DFT results

Q: What does r2SCAN+rVV10 give for an F atom (bonded to Xe, and to Zr of the surface) of intact adsorbed XeF2 on hydroxylated monoclinic ZrO2(-111), with 4.5 bridging OH per nm² (coverage 0.75 per nm²) (remark: at best metastable, as a reacted form is lower)?
A: The fluorine–xenon bond length is 2.07 Å, the bond length between adsorbate F and surface Zr is 2.36 Å and the vertical distance above the highest heavy atom of the adsorbate-free surface is 0.8 Å.

Q: What does r2SCAN+rVV10 give for an F atom (bonded to Xe, and to Hf of the surface) of intact adsorbed XeF2 on am-HfO2 with a surface F concentration of 6.7 at./nm² (coverage 0.84 per nm²) (remark: one small patch, and a learned potential made the glass; the surface is metastable, as it has a lower form; at best metastable, as a reacted form is lower)?
A: The fluorine–xenon bond length is 2.10 Å, the bond length between adsorbate F and surface Hf is 2.19 Å and the vertical distance above the highest heavy atom of the adsorbate-free surface is -0.5 Å.